formula & case & functional & remark & result \\
\hline
amorphous In-Ga-Zn oxide (In:Ga:Zn = 2:1:1) & In atom (bonded to 6 O; 3.69 Å from the defect) at interstitial H (charge -1; as H on metal; nearest metals Ga at 1.6 Å, In at 2.1 Å, Ga at 2.9 Å, Ga at 3.3 Å and Ga at 3.7 Å) & DFT (r2SCAN) & such values missed their lab check, which had only other elements; a learned potential made the glass; usually not the lowest form at this charge; includes a lasting rearrangement of the glass; the sign means little, as η is near 1 & QCC C_Q for In-115 74 MHz; asymmetry parameter of the nuclear quadrupole interaction 0.99 \\
a-InGaZnO (In:Ga:Zn = 3:1:2) & In atom (bonded to 6 O at 2.13 to 2.24 Å), melt-quench model no. 2, without defects & r2SCAN with semicore states & such values missed their lab check, which had only other elements; a learned potential made the glass & QCC C_Q for In-115 68 MHz \\
a-InGaZnO (In:Ga:Zn = 10:1:1) & In atom (bonded to 6 O at 2.05 to 2.32 Å), melt-quench model no. 1, without defects & HSE06 on r2SCAN geometries & such values missed their lab check, which had only other elements; a learned potential made the glass & QCC C_Q for In-115 -191 MHz \\
amorphous form of InGaZnO4 & In atom (bonded to 5 O; to 6 O without the defect; 2.32 Å from the defect) at an O vacancy (charge +2; the missing O was bonded to 3 In and 1 Ga; nearest metals Ga at 2.2 Å, In at 2.2 Å, In at 2.3 Å, In at 2.6 Å and Ga at 3.4 Å) & DFT (r2SCAN) & such values missed their lab check, which had only other elements; a learned potential made the glass & QCC C_Q for In-115 -194 MHz; asymmetry parameter of the nuclear quadrupole interaction 0.84 \\
a-InGaZnO (In:Ga:Zn = 4:2:3) & In atom (bonded to 5 O and 1 H; to 6 O without the defect; 2.18 Å from the defect) at an O vacancy holding two H (charge 0; as two H on metals; the missing O was bonded to 2 In and 2 Ga; nearest metals Ga at 1.7 Å, Ga at 2.2 Å, In at 2.4 Å, In at 2.4 Å and Zn at 3.6 Å) & LAK on r2SCAN geometries & such values missed their lab check, which had only other elements; a learned potential made the glass; the sign means little, as η is near 1 & QCC C_Q for In-115 134 MHz \\
amorphous In-Ga oxide (In:Ga = 3:1) & In atom (with a share of the trapped electrons; neighbours O at 2.07, 2.09 and 2.20 Å; nearest metal In at 2.71 Å; 3.1 Å from the defect) at an O vacancy holding one H (charge -1; as H on metal; the missing O was bonded to 3 In and 1 Ga; nearest metals In at 2.0 Å, Ga at 2.1 Å, In at 2.5 Å, In at 3.3 Å and In at 3.6 Å) & LAK on r2SCAN geometries & such values missed their lab check, which had only other elements; a learned potential made the glass; it may ionize in a larger cell; metals trap two of the electrons, and in HSE06 such forms are almost never as stable as charge +1; includes a lasting rearrangement of the glass & QCC C_Q for In-115 287 MHz; asymmetry parameter of the nuclear quadrupole interaction 0.33 \\
a-InGaZnO (In:Ga:Zn = 4:1:1) & In atom (bonded to 5 O; to 6 O without the defect; 2.54 Å from the defect) at an O vacancy (charge +2; the missing O was bonded to 4 In; nearest metals In at 2.3 Å, In at 2.3 Å, In at 2.5 Å, In at 2.6 Å and Ga at 3.7 Å) & LAK on r2SCAN geometries & such values missed their lab check, which had only other elements; a learned potential made the glass & QCC C_Q for In-115 105 MHz \\
amorphous form of In2O3 & In atom (bonded to 6 O; to 5 O without the defect; 2.61 Å from the defect) at interstitial H (charge +1; as a hydroxyl; nearest metals In at 2.6 Å, In at 2.8 Å, In at 2.9 Å, In at 3.2 Å and In at 3.3 Å) & HSE06 on r2SCAN geometries & such values missed their lab check, which had only other elements; a learned potential made the glass; the sign means little, as η is near 1 & QCC C_Q for In-115 235 MHz \\
a-InGaZnO (In:Ga:Zn = 1:4:1) & In atom (bonded to 5 O; 3.28 Å from the defect) at interstitial H (charge -1; as H on metal; nearest metals Ga at 1.6 Å, Ga at 1.7 Å, Ga at 2.9 Å, Ga at 3.1 Å and Ga at 3.2 Å) & DFT (r2SCAN) & such values missed their lab check, which had only other elements; a learned potential made the glass; usually not the lowest form at this charge & QCC C_Q for In-115 -223 MHz; asymmetry parameter of the nuclear quadrupole interaction 0.34 \\
a-InGaZnO (In:Ga:Zn = 1:3:2) & In atom (bonded to 4 O and 1 H; to 5 O without the defect; 2.22 Å from the defect) at an O vacancy holding one H (charge +1; as H on metal; the missing O was bonded to 2 In and 1 Ga; nearest metals Ga at 1.8 Å, In at 2.1 Å, In at 2.2 Å, Ga at 3.1 Å and Ga at 3.2 Å) & LAK on r2SCAN geometries & such values missed their lab check, which had only other elements; a learned potential made the glass & QCC C_Q for In-115 361 MHz \\
amorphous oxide of In and Zn in the atomic ratio 1:3 & In atom (bonded to 5 O and 1 H; to 5 O without the defect; 1.89 Å from the defect) at an O vacancy holding one H (charge -1; as H on metal; the missing O was bonded to 2 In and 2 Zn; nearest metals Zn at 1.8 Å, In at 2.0 Å, In at 2.3 Å, Zn at 2.4 Å and Zn at 3.3 Å) & HSE06 on r2SCAN geometries & such values missed their lab check, which had only other elements; a learned potential made the glass; it may ionize in a larger cell; metals trap two of the electrons, and in HSE06 such forms are almost never as stable as charge +1 & QCC C_Q for In-115 158 MHz \\
amorphous In-Ga-Zn oxide (In:Ga:Zn = 2:1:2) & In atom (bonded to 6 O at 2.08 to 2.24 Å), defect-free, quenched sample 3 & HSE06 on r2SCAN geometries & such values missed their lab check, which had only other elements; a learned potential made the glass & QCC C_Q for In-115 -155 MHz \\
a-InGaZnO (In:Ga:Zn = 2:2:1) & In atom (bonded to 6 O; 2.73 Å from the defect) at interstitial H (charge +1; as a hydroxyl; nearest metals In at 2.3 Å, Ga at 2.6 Å, In at 2.6 Å, In at 2.7 Å and Ga at 2.9 Å) & HSE06 on r2SCAN geometries & such values missed their lab check, which had only other elements; a learned potential made the glass; the sign means little, as η is near 1 & QCC C_Q for In-115 212 MHz \\
amorphous oxide of In and Ga in the atomic ratio 1:5 & In atom (bonded to 6 O at 2.05 to 2.54 Å), melt-quench model no. 2, without defects & r2SCAN with semicore states & such values missed their lab check, which had only other elements; a learned potential made the glass & QCC C_Q for In-115 -267 MHz \\
amorphous oxide of In and Ga in the atomic ratio 1:1 & In atom (bonded to 5 O; 3.52 Å from the defect) at an O vacancy (charge +2; the missing O was bonded to 1 In and 3 Ga; nearest metals In at 2.0 Å, Ga at 2.3 Å, Ga at 2.5 Å, Ga at 2.6 Å and Ga at 2.9 Å) & LAK on r2SCAN geometries & such values missed their lab check, which had only other elements; a learned potential made the glass & QCC C_Q for In-115 -259 MHz \\
a-InGaZnO (In:Ga:Zn = 3:2:1) & In atom (neighbours O at 2.14, 2.14, 2.19, 2.20 and 2.31 Å; H at 1.86 Å; nearest metal Ga at 3.01 Å; 1.86 Å from the defect) at an O vacancy holding one H (charge +1; as H on metal; the missing O was bonded to 3 In and 1 Ga; nearest metals Ga at 2.1 Å, In at 2.2 Å, In at 2.3 Å, In at 2.6 Å and Zn at 3.6 Å) & DFT (r2SCAN) & such values missed their lab check, which had only other elements; a learned potential made the glass & QCC C_Q for In-115 188 MHz; asymmetry parameter of the nuclear quadrupole interaction 0.51 \\
a-InGaZnO (In:Ga:Zn = 5:1:3) & In atom (bonded to 5 O; 3.94 Å from the defect) at an O vacancy holding one H (charge -1; as H on metal; the missing O was bonded to 3 In and 1 Zn; nearest metals In at 1.7 Å, Zn at 2.1 Å, In at 2.5 Å, In at 2.6 Å and In at 3.4 Å) & DFT (r2SCAN) & such values missed their lab check, which had only other elements; a learned potential made the glass; it may ionize in a larger cell; metals trap two of the electrons, and in HSE06 such forms are almost never as stable as charge +1 & QCC C_Q for In-115 -122 MHz; asymmetry parameter of the nuclear quadrupole interaction 0.34 \\
a-InGaZnO (In:Ga:Zn = 1:2:1) & In atom (bonded to 5 O at 2.06 to 2.37 Å), melt-quench model no. 2, without defects & DFT (r2SCAN) & such values missed their lab check, which had only other elements; a learned potential made the glass & QCC C_Q for In-115 -246 MHz; asymmetry parameter of the nuclear quadrupole interaction 0.26 \\
a-InGaZnO (In:Ga:Zn = 1:1:4) & In atom (bonded to 6 O; 3.34 Å from the defect) at interstitial H (charge -1; as H on metal; nearest metals Zn at 1.6 Å, Zn at 1.8 Å, In at 2.9 Å, Zn at 3.0 Å and In at 3.3 Å) & LAK on r2SCAN geometries & such values missed their lab check, which had only other elements; a learned potential made the glass; usually not the lowest form at this charge; the sign means little, as η is near 1 & QCC C_Q for In-115 267 MHz \\
amorphous In-Ga oxide (In:Ga = 2:1) & In atom (bonded to 6 O at 2.14 to 2.35 Å), defect-free, quenched sample 2 & HSE06 on r2SCAN geometries & such values missed their lab check, which had only other elements; a learned potential made the glass & QCC C_Q for In-115 254 MHz \\
amorphous In-Ga-Zn oxide (In:Ga:Zn = 3:1:1) & In atom (bonded to 5 O; 3.85 Å from the defect) at an O vacancy (charge 0; the missing O was bonded to 1 In and 3 Zn; nearest metals In at 1.2 Å, Zn at 2.0 Å, Zn at 2.4 Å, Zn at 2.8 Å and Zn at 3.3 Å) & HSE06 on r2SCAN geometries & such values missed their lab check, which had only other elements; a learned potential made the glass & QCC C_Q for In-115 -108 MHz \\
amorphous oxide of In and Zn in the atomic ratio 5:1 & In atom (bonded to 6 O at 2.03 to 2.30 Å), melt-quench model no. 1, without defects & r2SCAN with semicore states & such values missed their lab check, which had only other elements; a learned potential made the glass & QCC C_Q for In-115 -266 MHz \\
a-InGaZnO (In:Ga:Zn = 1:1:2) & In atom (bonded to 5 O at 2.05 to 2.20 Å), melt-quench model no. 5, without defects & LAK on r2SCAN geometries & such values missed their lab check, which had only other elements; a learned potential made the glass & QCC C_Q for In-115 384 MHz \\
a-InGaZnO (In:Ga:Zn = 5:1:6) & In atom (bonded to 6 O; 3.51 Å from the defect) at an O vacancy holding two H (charge 0; as two H on metals; the missing O was bonded to 1 In, 1 Ga and 1 Zn; nearest metals Zn at 1.9 Å, Ga at 1.9 Å, In at 2.3 Å, Zn at 3.4 Å and Zn at 3.5 Å) & LAK on r2SCAN geometries & such values missed their lab check, which had only other elements; a learned potential made the glass & QCC C_Q for In-115 232 MHz \\